Compound	Space group	Case	experiment	Functional	Remark	Result
cesium lanthanum sulfide (CsLaS2)	R-3m	Cd atom occupying a La lattice site, sublattice concentration 1/7	-	DFT-r2SCAN	-	net spin moment of the cell 1 μB; largest spin moment on one atom 0.119 μB
ordered Sn0.5Si0.5O2	Pmn21	(100)-oriented surface, d_slab = 5.9 Å	-	HSE06@PBE	-	ionization potential 8.90 eV
calcite LuBO3	R-3c	Zn substituting for B, 16.7% Zn	-	revPBE	-	largest spin moment on one atom 0.176 μB
hafnium tin oxide (HfSnO4)	Cmmm	(010)-oriented surface, d_slab = 13.8 Å	-	HSE06@PBE	-	electron affinity 5.21 eV
intermetallic IrNiCuAl3	P4mm	-	-	DFT-PBE	-	lattice constant a 2.978 Å; lattice constant c 8.834 Å
intermetallic IrCo5	Cmmm	(010)-oriented surface, d_slab = 5.3 Å	-	DFT-PBEsol	-	magnetic moment 1.64 μB/atom
CdZn3S2Se2	P3m1	neutral Zn vacancy (site 1 of 3), 32-atom cell	-	PW91	doubtful	net spin moment of the cell 0.374 μB; largest spin moment on one atom 0.116 μB
PAsO4	Pnma	sheet, 1 monolayer	-	HSE06@PBE	-	electron affinity 3.70 eV
Cd6Zn4S6Te3Se	P1	-	-	DFT-PBEsol	-	volume 25.2 Å³/atom
α-gallium(III) nitride	-	neutral Ga vacancy, 36-atom cell, Ga-rich growth conditions	-	DFT-PBE	doubtful	formation energy 6.96 eV
MgZnGe2O4	Pm	-	-	DFT-PBEsol	-	static dielectric constant 17.1
ordered MoAs0.5P0.5	Pmc21	(010)-oriented surface, d_slab = 19.2 Å	-	DFT (LDA)	-	theoretical band gap 0.00 eV
molybdenum vanadium silicide (MoV4Si3)	I4/mcm	-	-	PET-MAD-S 1.6 (machine-learned potential)	-	shear modulus (Hill average) 115.2 GPa; Young's modulus (Hill average) 287.6 GPa; elastic constant C11 409.2 GPa; elastic constant C12 97.92 GPa; elastic constant C13 89.13 GPa; elastic constant C33 351.5 GPa
bismuth tantalum telluride (BiTaTe4)	Pmn21	(100)-oriented surface, d_slab = 7.7 Å	-	DFT-PBEsol	-	ionization potential 4.83 eV
SnGeS2	Pmc21	sheet, 4 layers	-	DFT-PBE	doubtful	electron affinity 3.18 eV
ZnCdSSe	Pm	-	-	DFT-PBEsol	doubtful: it includes the strain energy of another functional's geometry	energy of mixing from Zn2SSe and Cd2SSe in the R3m structure 13.72 meV/atom
Bi2Te3 (bismuth(III) telluride)	R-3m	sheet, 3-layer stack	-	PBE+D3(BJ)	-	mean distance to the nearest neighbour 3.098 Å; height between the outermost atoms 27.78 Å; mean spacing of the layers 10.12 Å
monoclinic zirconium oxide	-	(010)-oriented surface, d_slab = 10.5 Å	ZrO2 (monoclinic, P21/c): mean surface energy = 3.4 J/m² (surface enthalpy, anhydrous surface, averaged over facets, calorimetry on nanoparticles)	DFT (LDA)	doubtful: it includes the strain energy of another functional's geometry	surface energy 2.68 J/m2
L10 PdPt	-	(110)-oriented surface, d_slab = 17.5 Å	-	LDA (VWN)	-	theoretical band gap 0.00 eV
calcium magnesium selenide (Ca3MgSe4)	Pm-3m	-	-	SevenNet-0 (machine-learned potential)	-	bulk modulus 50 GPa
zirconium tin sulfide (ZrSnS4)	P2/m	sheet, 2-layer stack	-	PBE+D3(BJ)	doubtful: the gap is so narrow that the bands may be inverted	electron effective mass 0.36 m_e
hafnium niobium zirconium oxide (HfNbZr2O8)	Fmm2	neutral H interstitial, pure-element reservoirs, 24-atom supercell	-	PET-MAD-S 1.6 (machine-learned potential)	-	formation energy 0.36 eV
fcc iridium	-	neutral H interstitial, 27 atoms per supercell	-	DFT-r2SCAN	-	density of states within about 0.4 eV of the Fermi level 0.831 states/eV per atom
indium gallium aluminum nitride (In2GaAl3N6)	P3m1	Si atom occupying a N lattice site (site 6 of 6), sublattice concentration 1/18	-	MACE-MPA-0+D3(BJ) (machine-learned potential)	-	substitution energy 4.38 eV
C54 TiSi2	Fddd	(001) surface, 6.4 Å film	-	DFT-PBE	-	surface energy 1.92 J/m2
zinc gallium aluminum nitride (Zn3GaAlN4)	Cc	-	-	PET-OMAD-S+D3(BJ) (machine-learned potential)	-	formation energy -0.36 eV/atom
intermetallic Sr4InBi	P4mm	-	-	DFT-PBE	doubtful	density of states within about 0.4 eV of the Fermi level 0.764 states/eV per atom
ordered Ga0.6Al0.4P	R3m	-	-	revPBE	-	theoretical smallest direct gap 1.922 eV
Na2ScCPO7	P21/m	-	-	DFT-PBE	-	lattice constant a 5.386 Å; lattice constant b 6.741 Å; lattice constant c 9.154 Å
SiO2 (silicon dioxide)	Ima2	N atom occupying an O lattice site (site 3 of 3), 6.25% N doping	-	DFT-PBEsol	-	lattice constant a 9.951 Å; lattice constant b 8.605 Å; lattice constant c 5.139 Å; mean distance from the doped site to its 2 nearest neighbours 1.698 Å; change in volume per atom 0.679 %
ScInGe2O7	C2	-	-	WC	-	theoretical band gap 2.65 eV
In (indium metal)	I4/mmm	(001)-oriented surface, d_slab = 11.4 Å	In (I4/mmm): mean surface energy = 0.63 J/m² (generally measured just below the melting point)	DFT-r2SCAN	doubtful: it includes the strain energy of another functional's geometry	surface energy 0.49 J/m2